Computed values

CuAgHgSnSe$_2$Te$_2$ (C2) was studied in LDA (remark: doubtful: it includes the strain energy of another functional's geometry), where its mixing energy relative to Ag$_2$HgSnSe$_2$Te$_2$ and Cu$_2$HgSnSe$_2$Te$_2$ in the Fmm2 structure equals -3.656 meV per atom.